DFT results

Calculations on MgHfZn2 in Fm-3m with MACE-MPA-0 (machine-learned potential) yield a Hill-averaged shear modulus GH of 51.88 GPa, a Hill-averaged Young's modulus of 128.7 GPa, an elastic stiffness coefficient c11 of 127.7 GPa, an elastic stiffness coefficient c12 of 60.08 GPa, an elastic stiffness coefficient c44 of 69.10 GPa and a Poisson's ratio (Hill) of 0.240.
With PET-MAD-S 1.6+D3(BJ) (machine-learned potential), we obtain for KCuCl2 in I-42d (remark: doubtful: it relaxed to a cell whose proportions differ from the given one's by over 8%) a Hill-averaged shear modulus GH of 11.15 GPa, a Hill-averaged Young's modulus of 29.65 GPa, an elastic stiffness coefficient c11 of 60.85 GPa, an elastic stiffness coefficient c12 of 32.45 GPa, an elastic stiffness coefficient c13 of 18.81 GPa and an elastic stiffness coefficient c33 of 28.29 GPa.
Calculations on BaPtGa in P-6m2 with PET-MAD-S 1.6 (machine-learned potential) yield a Hill-averaged shear modulus GH of 21.23 GPa, a Hill-averaged Young's modulus of 57.11 GPa, an elastic stiffness coefficient c11 of 110.1 GPa, an elastic stiffness coefficient c12 of 71.38 GPa, an elastic stiffness coefficient c13 of 33.18 GPa and an elastic stiffness coefficient c33 of 79.75 GPa.
With SevenNet-l3i5 (machine-learned potential), we obtain for ZnScGaSe3Te in P1 a Hill-averaged shear modulus GH of 11.31 GPa, a Hill-averaged Young's modulus of 29.58 GPa, a Poisson's ratio (Hill) of 0.308, a polycrystalline longitudinal sound velocity of 3.037 km s⁻¹, a polycrystalline transverse sound velocity of 1.600 km s⁻¹ and a Debye temperature from elastic constants of 172.9 K.
With PET-OMat-S (machine-learned potential), we obtain for HfRu2Cd in P4/mmm a Hill-averaged shear modulus GH of 77.53 GPa, a Hill-averaged Young's modulus of 202.6 GPa, an elastic stiffness coefficient c11 of 289.8 GPa, an elastic stiffness coefficient c12 of 86.22 GPa, an elastic stiffness coefficient c13 of 142.0 GPa and an elastic stiffness coefficient c33 of 254.0 GPa.
With PBEsol, we obtain for In3AlSb2As2 in C2 a Hill-averaged shear modulus GH of 25.24 GPa, a Hill-averaged Young's modulus of 65.03 GPa, a Poisson's ratio (Hill) of 0.288, an empirically estimated Vickers hardness of 3.811 GPa, a polycrystalline longitudinal sound velocity of 3.987 km s⁻¹ and a polycrystalline transverse sound velocity of 2.174 km s⁻¹.
With MACE-MPA-0 (machine-learned potential), we obtain for In3AlSbAs3 in Pm a Hill-averaged shear modulus GH of 21.33 GPa, a Hill-averaged Young's modulus of 56.19 GPa, a highest Gamma-point phonon wavenumber of the calculated cell of 326.0 1/cm, an In3AlAs4–In3AlSb4 mixing energy (Pmm2 endmembers as reference) of 14.28 meV per atom, a Poisson's ratio (Hill) of 0.317 and an empirically estimated Vickers hardness of 3.221 GPa.
With PET-OMat-S (machine-learned potential), we obtain for Ti2Ta2N3 in I4/mmm a Hill-averaged shear modulus GH of 157.8 GPa, a Hill-averaged Young's modulus of 397.8 GPa, an elastic stiffness coefficient c11 of 517.0 GPa, an elastic stiffness coefficient c12 of 131.1 GPa, an elastic stiffness coefficient c13 of 146.0 GPa and an elastic stiffness coefficient c33 of 622.2 GPa.
Calculations on Cs5AuO2Te in P4/mmm with PET-OMat-S (machine-learned potential) yield a Hill-averaged shear modulus GH of 7.13 GPa, a Hill-averaged Young's modulus of 18.83 GPa, an elastic stiffness coefficient c11 of 30.05 GPa, an elastic stiffness coefficient c12 of 8.23 GPa, an elastic stiffness coefficient c13 of 11.49 GPa and an elastic stiffness coefficient c33 of 35.39 GPa.
Calculations on NbPt3 in Pm-3m with PET-OMat-S (machine-learned potential) yield a Hill-averaged shear modulus GH of 79.18 GPa, a Hill-averaged Young's modulus of 214.6 GPa, an elastic stiffness coefficient c11 of 330.7 GPa, an elastic stiffness coefficient c12 of 204.9 GPa, an elastic stiffness coefficient c44 of 92.35 GPa and a Poisson's ratio (Hill) of 0.355.
Calculations on SrNiSeO6 in P312 with MACE-MPA-0 (machine-learned potential) yield a Hill-averaged shear modulus GH of 43.20 GPa, a Hill-averaged Young's modulus of 113.7 GPa, an elastic stiffness coefficient c11 of 211.4 GPa, an elastic stiffness coefficient c12 of 90.89 GPa, an elastic stiffness coefficient c13 of 52.71 GPa and an elastic stiffness coefficient c33 of 142.2 GPa.
Calculations on ordered Mg0.5Cd0.25Zn0.25S in Amm2 with PET-OMAD-S+D3(BJ) (machine-learned potential) yield a Hill-averaged shear modulus GH of 18.75 GPa, a Hill-averaged Young's modulus of 51.33 GPa, a Poisson's ratio (Hill) of 0.369, a polycrystalline longitudinal sound velocity of 5.140 km s⁻¹, a polycrystalline transverse sound velocity of 2.344 km s⁻¹ and a Debye temperature from elastic constants of 282.6 K.